[r2SCAN+rVV10] cubic Rb2NaCrF6 (Fm-3m, No. 225), (110) facet, 11.9 Å film: VBM depth below vacuum = 5.28 eV
[r2SCAN] hexagonal CdO (P6_3/mmc, No. 194), (10-10) facet, 10.0 Å film: VBM depth below vacuum = 5.28 eV
[PBEsol] monoclinic NiAuSn6 (C2/m, No. 12): cell volume per atom = 25.3 Å³ per atom
[PBEsol] tetragonal CaRuFeSi2 (I-4m2, No. 119), neutral missing Ru atom, 25-atom cell: spin polarization P close to the Fermi level = -20.91 %, net spin magnetic moment per cell = 2.559 μ_B, highest spin magnetic moment among all atomic sites = 0.566 μ_B
[MS-PBEl] hcp Ba (P63/mmc): near-Fermi-level density of states (DOS, window half-width ≈ 0.2 eV) = 1.703 states/eV per atom, average Fermi velocity = 2.452 10⁵ m/s
[r2SCAN+SOC] tetragonal Au2Ag (I4/mmm, No. 139), (001) facet, 12.3 Å film: workfunction = 5.00 eV
[HSE06] orthorhombic La3PdGe3 (Imm2, No. 44): near-Fermi-level density of states (DOS, window half-width ≈ 0.4 eV) = 0.562 states/eV per atom
[BEEF-vdW] cubic Nb3Ni (Pm-3n, No. 223), neutral Nb on the Ni site, 32-atom cell: near-Fermi-level density of states (DOS, window half-width ≈ 0.4 eV) = 1.105 states/eV per atom
[rVV10] Sc2H2ClBr3 (P3m1), Se substituting for Br (site 3 of 3), 1 in 12: energy of substitution = 2.47 eV
[r2SCAN] Sc4RhPd3 (P4/mmm): formation enthalpy = -0.97 eV atom⁻¹
[rVV10] monoclinic PtSnV2Se8 (C2/m, No. 12), ultrathin sheet, 1 layer: workfunction = 5.52 eV
[mBEEF] orthorhombic Ca4MgTe5 (Immm, No. 71): cell volume per atom = 31.9 Å³ per atom
[HSE06] rhombohedral Ti2GaC (R-3m, No. 166), neutral C on the Ga site, 64-atom cell, from the pure elements (remark: doubtful: it includes the strain energy of another functional's geometry): energy of formation = 4.25 eV
[PBEsol+DMFT] tetragonal Y2Co2Ga (P4/mbm, No. 127): largest long-lived d-shell local moment in the paramagnetic state = 0.281 μ_B, largest equal-time local magnetic moment of any d shell = 1.439 μ_B, effective mass enhancement = 1.446
[HSE06] tetragonal CaPt4Si2 (P4_2/mnm, No. 136), Hf dopant on a Ca site, 1 in 4: near-Fermi-level density of states (DOS, window half-width ≈ 0.4 eV) = 0.311 states/eV per atom
[PBEsol] monoclinic CaNb2O6 (C2/m, No. 12), (010) facet, 5.7 Å film: conduction band minimum below the vacuum level = 3.16 eV
[r2SCAN] rhombohedral V6Nb (R-3, No. 148): cell parameter a = 11.31 Å, c-axis length = 2.646 Å, crystallographic density Dx = 6.768 g/cm³, mean nearest-neighbour (NN) spacing = 2.529 Å, average distance between V and its 8 nearest neighbours = 2.619 Å
[HSE06] monoclinic SnGe11 (Pm, No. 6), neutral missing Ge atom (site 11 of 11), 24-atom cell, Sn-rich (remark: doubtful: it includes the strain energy of another functional's geometry): energy of formation = 2.78 eV
[HSE06] monoclinic LuLi5 (C2/m, No. 12): cell volume per atom = 22.1 Å³ per atom
[PBEsol] Ca2Au6Sb, slab cut parallel to the (10-10) plane, about 11 Å thick (on the ordered crystal's own axes), with Pt for the outermost Au: workfunction = 4.04 eV
[r2SCAN+rVV10] tetragonal Rh4CoAl5 (P4/mmm, No. 123), (110) facet, 8.3 Å film: workfunction = 4.92 eV
[MACE-MPA-0 (machine-learned potential)] Sn6SiO8 (F-43m): polycrystalline shear modulus in the Voigt-Reuss-Hill approximation = 11.03 GPa, isotropic Young's modulus in the Voigt–Reuss–Hill (VRH) scheme = 28.88 GPa, elastic stiffness c11 = 32.33 GPa, elastic stiffness c12 = 21.57 GPa, elastic stiffness c44 = 17.77 GPa, Voigt-Reuss-Hill Poisson ratio ν_VRH = 0.309
[AM05] hexagonal Ti5Ge3 (P6_3/mcm, No. 193), Ni dopant on a Ge site, 1 in 12 (remark: doubtful: it includes the strain energy of another functional's geometry): energy of substitution = 1.61 eV
[r2SCAN] tetragonal Ag9Ga2Sn (P4/mmm, No. 123), neutral missing Ag atom (site 2 of 4), 24-atom cell: average displacement of first-nearest-neighbor atoms away from the defect site = -0.059 Å, largest atomic shift in the host crystal = 0.127 Å